Calculated properties

BaEu₂Cu₆Al₃ [C2/m]; PBEsol; mean distance from Ba to its 14 nearest neighbours 3.376 Å; mean distance from Eu to its 14 nearest neighbours 3.356 Å
BaSrAgB₂S₆ [Cm]; r2SCAN; mean distance from Ba to its 14 nearest neighbours 3.480 Å; mean distance from Sr to its 14 nearest neighbours 3.453 Å